DFT results

Formula  Space group  Method  Theoretical minimum direct energy gap [eV]
Sr2InIrO6  C2/m  r2SCAN  0.27